crystal  symmetry  case  functional  remark  d(Nb–N) of the most stretched bond at tensile strain ε = 0% [Å]  d(Nb–N) of the most stretched bond at tensile strain ε = 1% [Å]  d(Nb–N) of the most stretched bond at tensile strain ε = 2.5% [Å]  d(Nb–N) of the most stretched bond at tensile strain ε = 3.8% [Å]  d(Nb–N) of the most stretched bond at tensile strain ε = 4.4% [Å]  d(Nb–N) of the most stretched bond at tensile strain ε = 5% [Å]
cubic niobium nitride  Fm-3m  under [210] uniaxial tensile stress  r2SCAN meta-GGA  in r2SCAN the structure is unstable, or nearly so, even before it's strained  2.206  2.214  2.228  2.240  2.246  2.251